| formula | space group | case | functional | result |
|---|---|---|---|---|
| Cd₄STe₃ | Cm | - | DFT-PBEsol | lowest zone-centre optic mode frequency (negative when imaginary) 28.38 cm-1 |
| spinel cadmium indium oxide | - | - | PBEsol+D3(BJ) | lowest zone-centre optic mode frequency (negative when imaginary) 75.57 cm-1 |
| BiTeI (bismuth telluride iodide) | C2/m | - | rVV10 | lowest zone-centre optic mode frequency (negative when imaginary) 32.26 cm-1 |
| HgIn₄As₄Se | R3m | in the HgIn₄As₄S lattice | DFT-r2SCAN | lowest zone-centre optic mode frequency (negative when imaginary) 19.55 cm-1 |
| LaPdGe₂Si | I4mm | (100) biaxial strain, ε = +1% | DFT-HSE06 | lowest zone-centre optic mode frequency (negative when imaginary) 92.34 cm-1 |
| In₃Al₃PAs₅ | P3m1 | - | MACE-MPA-0 (machine-learned potential) | lowest zone-centre optic mode frequency (negative when imaginary) 32.14 cm-1 |
| AgCuAl2 | I-4m2 | - | PET-OMat-S (machine-learned potential) | lowest zone-centre optic mode frequency (negative when imaginary) 105.8 cm-1 |
| CsRb2LiF4 | Imm2 | - | DFT-r2SCAN | lowest zone-centre optic mode frequency (negative when imaginary) 44.53 cm-1; mean clamped-ion dielectric constant 2.125; isotropically averaged refractive index n(λ → ∞) 1.458 |
| barium calcium zinc germanide BaCaZn₂Ge₂ | P3̄m1 | - | DFT-PBEsol | lowest zone-centre optic mode frequency (negative when imaginary) 56.54 cm-1 |
| TiTaB2 | Amm2 | - | DFT-HSE06 | lowest zone-centre optic mode frequency (negative when imaginary) 263.2 cm-1 |
| lanthanum bismuth aluminum oxide LaBiAl₂O₆ | Imm2 | -1.5% [100] uniaxial strain | DFT-r2SCAN | lowest zone-centre optic mode frequency (negative when imaginary) 55.64 cm-1 |
| In₂AsN | P4/mmm | pressure: 6 GPa | DFT-PBEsol | lowest zone-centre optic mode frequency (negative when imaginary) -150.1 cm-1 |